Simulation summary

IrSbTe in Pmn2₁
functional: LAK
volume: 24.1 Å³ per atom

Ga₂IrNb₅ in I4/mmm
functional: r2SCAN+SOC
volume: 16.7 Å³ per atom